According to r2SCAN meta-GGA, Cr on W's site at the top of the slip by 1/2[1-11] on (110) in W (Im$\bar{3}$m, no. 229) has a net atomic charge of Cr from Bader analysis, site nearest the fault plane of 0.42 e, a shortest interatomic distance from Cr at the site adjacent to the fault plane (closest site) of 2.657 Å, a net atomic charge of Cr from Bader analysis, far from the fault of 0.39 e, a shortest interatomic distance to Cr at a site far from the fault of 2.711 Å and a relaxation volume far from the fault of -3.7 Å^3.
According to r²SCAN on r²SCAN+rVV10 geometries, a Cr atom (in C5CrO5; bonded to 5 C, and to 2 Cu of the surface) of reacted Cr(CO)6 (split into C5CrO5 (on Cu) and CO (on Cu)) on pristine Cu(111) (at a coverage of 1.14/nm²) (remark: other products may be lower) has a Q$_{Bader}$ of Cr (ground state) of 1.12 e, a Bader charge of Cr with the core hole (hole charge included) of 0.86 e and a screening electrons gained by the adsorbate with the core hole (Bader count, which overstates charge transfer) of 0.86.
According to rev-vdW-DF2, isolated Cr atom on a suspended pristine 1H-TaS$_{2}$ monolayer (at its final position after adsorption) has a net Bader charge of Cr of 0.90 e, a nearest-neighbor Cr–S distance of 2.18 Å and a nearest-neighbor Cr–Ta distance of 2.89 Å.
At the r2SCAN meta-GGA level, Cr on Ru's site at the coherent twin boundary on (10-12) in Ru (P6$_{3}$/mmc, no. 194) shows a Bader charge of Cr at the tighter fault-plane site of 0.81 e, a Cr nearest-neighbour distance at the tighter fault-plane site of 2.476 Å, a net atomic charge of Cr from Bader analysis, far from the fault of 0.86 e, a shortest interatomic distance to Cr at a site far from the fault of 2.621 Å and a relaxation volume far from the fault of -0.9 Å^3.
At the r²SCAN+rVV10 level, lone chromium atom on a free-standing one-layer 1H-MoS$_{2}$ membrane with a small pore of two neighbouring missing S columns (at its final position after adsorption) shows a net Bader charge of Cr of 0.76 e, an atomic moment of chromium by Hirshfeld analysis of 4.10 Bohr magnetons, a total spin magnetic moment of 4 Bohr magnetons, a nearest-neighbor Cr–S distance of 2.55 Å and a nearest-neighbor Cr–Mo distance of 2.65 Å.
According to r²SCAN+rVV10, single Cr atom on unsupported 1H-phase MoSe$_{2}$ monolayer with one substitutional O at an upper-face Se site (adsorption site on approach from below) has a net Bader charge of Cr of 0.61 e, an atomic moment of chromium by Hirshfeld analysis of 4.75 Bohr magnetons, a total spin magnetic moment of 6 Bohr magnetons and a nearest-neighbor Cr–Se distance of 2.55 Å.
At the r²SCAN+rVV10 level, one Cr atom on defect-free freestanding single-layer 1T-PtSe$_{2}$ (at its final position after adsorption) shows a net Bader charge of Cr of 0.79 e, an atomic moment of chromium by Hirshfeld analysis of 4.46 Bohr magnetons, a total spin magnetic moment of 6 Bohr magnetons and a nearest-neighbor Cr–Se distance of 2.53 Å.
At the r2SCAN meta-GGA level, interstitial Cr at the intrinsic stacking fault on (111) in Si (Fd-3m) (charge +1) shows a Q$_{Bader}$(Cr), lowest-energy fault site of 0.80 e, a nearest-neighbor distance of Cr at the most stable fault site of 2.589 Å, a net atomic charge of Cr from Bader analysis, far from the fault of 0.76 e and a shortest interatomic distance to Cr at a site far from the fault of 2.471 Å.
According to r²SCAN+rVV10, single Cr atom on freestanding graphene with a divacancy whose 4 edge carbons each bind a single H (at its final position after adsorption) has a net Bader charge of Cr of 0.42 e, an atomic moment of chromium by Hirshfeld analysis of 5.20 Bohr magnetons, a total spin magnetic moment of 6 Bohr magnetons and a nearest-neighbor Cr–C distance of 2.23 Å.
According to r²SCAN+rVV10, one Cr adatom on freestanding monolayer h-BN with a single V_B, in-plane lattice expanded by 4% biaxially (at its final position after adsorption) has a net Bader charge of Cr of 1.49 e, an atomic moment of chromium by Hirshfeld analysis of 2.81 Bohr magnetons, a total spin magnetic moment of 3 Bohr magnetons and a nearest-neighbor Cr–N distance of 1.84 Å.
According to r2SCAN meta-GGA, Cr on Rh's site at the coherent twin boundary on (111) in Rh (Fm$\bar{3}$m, no. 225) has a net atomic charge of Cr from Bader analysis, site nearest the fault plane of 1.00 e, a shortest interatomic distance from Cr at the site adjacent to the fault plane (closest site) of 2.669 Å, a net atomic charge of Cr from Bader analysis, far from the fault of 1.02 e, a shortest interatomic distance to Cr at a site far from the fault of 2.668 Å and a relaxation volume far from the fault of -0.7 Å^3.
At the r2SCAN meta-GGA level, Cr on Ti's site at the stacking fault on (001) in Si$_{2}$Ti (Fddd, no. 70) (R = 1/4[110], b < a < c setting) shows a net atomic charge of Cr from Bader analysis, site nearest the fault plane of 0.51 e, a shortest interatomic distance from Cr at the site adjacent to the fault plane (closest site) of 2.488 Å, a net atomic charge of Cr from Bader analysis, far from the fault of 0.51 e, a shortest interatomic distance to Cr at a site far from the fault of 2.487 Å and a relaxation volume far from the fault of -7.5 Å^3.